Within r2SCAN, zinc silicate-V (Imma, #74) (-3% biaxial strain in the (001) plane) is found to have a strain energy per atom of 18.13 meV per atom and a mean biaxial stress (tension positive) of -10.36 GPa.

Sn3Ge3Se5Te (P4mm, #99) (+1.6% biaxial strain in the (001) plane) was studied in PBEsol, where its strain energy per atom equals 5.715 meV per atom and its mean biaxial stress (tension positive) equals 2.333 GPa.

wurtzite zinc telluride (-0.8% biaxial strain in the (10-10) plane) was studied in bond-order (force field), where its strain energy per atom equals 1.018 meV per atom and its mean biaxial stress (tension positive) equals -0.758 GPa.

Within r2SCAN, K2CdTiO4 (I-4, #82) (+2.25% shear strain between [001] and [110]) is found to have a strain energy per atom of 0.599 meV per atom and a shear stress τ of 0.490 GPa.

Within PET-OMAD-S (machine-learned potential), MgCo2BiO6 (R3) (-3% biaxial strain in the (0001) plane, other dimensions held) is found to have a strain energy per atom of 29.56 meV per atom and a mean biaxial stress (tension positive) of -16.92 GPa.

delta-GaSe (P63mc) (-2.4% uniaxial strain along [1-100]) was studied in rev-vdW-DF2, where its strain energy per atom equals 3.959 meV per atom and its σ (uniaxial, tension positive) equals -2.043 GPa.

Within PET-OMAD-S+D3(BJ) (machine-learned potential), GaSCl (Amm2) (+1.5% biaxial strain in the (001) plane) (remark: doubtful: it relaxed to a cell whose proportions differ from the given one's by over 8%) is found to have a strain energy per atom of 2.566 meV per atom and a mean biaxial stress (tension positive) of 1.137 GPa.

Within SevenNet-l3i5 (machine-learned potential), Cs2CaZn2S4 (C2/m, #12) (+2% uniaxial strain along [010]) is found to have a strain energy per atom of 1.528 meV per atom and a σ (uniaxial, tension positive) of 0.872 GPa.

SnBi4S7 (Cm) (-3% uniaxial strain along [100]) was studied in PBEsol, where its strain energy per atom equals 2.139 meV per atom and its σ (uniaxial, tension positive) equals -0.989 GPa.

Within PET-OMAD-S+D3(BJ) (machine-learned potential), C6H8N2O2 (P21/c, #14) (+2% biaxial strain in the (010) plane) is found to have a strain energy per atom of 0.180 meV per atom and a mean biaxial stress (tension positive) of 0.316 GPa.

IrCu11 (P-62m, #189) (+3% biaxial strain in the (11-20) plane, other dimensions held) was studied in PET-OMat-S (machine-learned potential), where its strain energy per atom equals 21.44 meV per atom and its mean biaxial stress (tension positive) equals 8.721 GPa.

Within N12, alpha-magnesium pyrovanadate (-1% uniaxial strain along [010]) is found to have a strain energy per atom of 0.586 meV per atom and a σ (uniaxial, tension positive) of -1.385 GPa.

Within PET-OMAD-S (machine-learned potential), CsIn3 (I-4m2) (-1% uniaxial strain along [001]) is found to have a strain energy per atom of 0.447 meV per atom and a σ (uniaxial, tension positive) of -0.410 GPa.

La4PtSe3 (Cmmm) (-1% uniaxial strain along [010]) was studied in PET-OMAD-S (machine-learned potential), where its strain energy per atom equals 0.739 meV per atom and its σ (uniaxial, tension positive) equals -0.838 GPa.

Within SevenNet-l3i5 (machine-learned potential), CrInTe4 (P2/m, #10) (-1.5% uniaxial strain along [010]) is found to have a strain energy per atom of 0.573 meV per atom and a σ (uniaxial, tension positive) of -0.474 GPa.

Y3Sc3Al2N8 (R3m, #160) (-0.75% uniaxial strain along [1-100]) was studied in r2SCAN, where its strain energy per atom equals 0.586 meV per atom and its σ (uniaxial, tension positive) equals -2.145 GPa.

Within GFN1-xTB (tight binding), HfPd8 (I4/mmm, #139) (+2% uniaxial strain along [001]) is found to have a strain energy per atom of 1.529 meV per atom and a σ (uniaxial, tension positive) of 1.504 GPa.

Within PET-OMat-S (machine-learned potential), CaRuPb2O6 (R-3, #148) (+1.5% uniaxial strain along [1-100]) is found to have a strain energy per atom of 0.860 meV per atom and a σ (uniaxial, tension positive) of 1.280 GPa.

SnSSe (P63mc, #186) (+3% biaxial strain in the (0001) plane, other dimensions held) was studied in PET-OMat-S+D3(BJ) (machine-learned potential), where its strain energy per atom equals 18.65 meV per atom and its mean biaxial stress (tension positive) equals 3.752 GPa.

In3Ga4AlAs8 (Pm) (+2% biaxial strain in the (010) plane, other dimensions held) was studied in LDA, where its strain energy per atom equals 9.406 meV per atom and its mean biaxial stress (tension positive) equals 2.976 GPa.

Within PET-OMat-S (machine-learned potential), Fe3PdNi12 (P4/mmm, #123) (+4.5% shear strain between [001] and [110]) is found to have a strain energy per atom of 8.858 meV per atom and a shear stress τ of 5.608 GPa.

ordered W1.5Mo1.5Pt (P-4m2, #115) (-1.2% biaxial strain in the (001) plane) was studied in PET-OMat-S (machine-learned potential), where its strain energy per atom equals 3.164 meV per atom and its mean biaxial stress (tension positive) equals -2.769 GPa.

GeSb4Se7 (P-3m1) (+1.5% uniaxial strain along [1-100]) was studied in rev-vdW-DF2, where its strain energy per atom equals 1.244 meV per atom and its σ (uniaxial, tension positive) equals 1.034 GPa.

Within SevenNet-0 (machine-learned potential), hexagonal gallium phosphide (+3.38% shear strain between [1-100] and [11-20]) is found to have a strain energy per atom of 2.151 meV per atom and a shear stress τ of 0.992 GPa.

Within MACE-MPA-0+D3(BJ) (machine-learned potential), alpha-cristobalite GeO2 (P41212) (+0.8% biaxial strain in the (100) plane) is found to have a strain energy per atom of 0.328 meV per atom and a mean biaxial stress (tension positive) of 0.430 GPa.

Within PBEsol, a two-dimensional structure of antimony sulfide (+0.8% uniaxial strain along a shortest lattice vector) is found to have a strain energy per atom of 0.367 meV per atom and a uniaxial stress as force per unit width (positive for tension) of 0.349 N/m.

Within PET-OMAD-S (machine-learned potential), CsBi4Te6 (C2/m) (-1% biaxial strain in the (100) plane) is found to have a strain energy per atom of 1.399 meV per atom and a mean biaxial stress (tension positive) of -0.611 GPa.

ZrMn2Zn3 (P4/mmm, #123) (-2% biaxial strain in the (001) plane) was studied in PET-OMat-S (machine-learned potential), where its strain energy per atom equals 1.707 meV per atom and its mean biaxial stress (tension positive) equals -0.766 GPa.

PbSn4Se5 (C2/m, #12) (+2.4% biaxial strain in the (001) plane, other dimensions held) was studied in PBEsol, where its strain energy per atom equals 12.27 meV per atom and its mean biaxial stress (tension positive) equals 2.925 GPa.

Within SevenNet-l3i5 (machine-learned potential), Sr2YScAg4Zn4 (C2/m, #12) (+1.12% shear strain between [001] and [010]) is found to have a strain energy per atom of 0.180 meV per atom and a shear stress τ of 0.220 GPa.

Within rev-vdW-DF2, TiSOCl6 (P-1, #2) (-3% biaxial strain in the (001) plane) is found to have a strain energy per atom of 3.154 meV per atom and a mean biaxial stress (tension positive) of -0.605 GPa.

Within MACE-MPA-0 (machine-learned potential), BaLuCuFeO5 (P4mm) (+0.75% uniaxial strain along [110]) (remark: not the ground state) is found to have a strain energy per atom of 0.597 meV per atom and a σ (uniaxial, tension positive) of 1.904 GPa.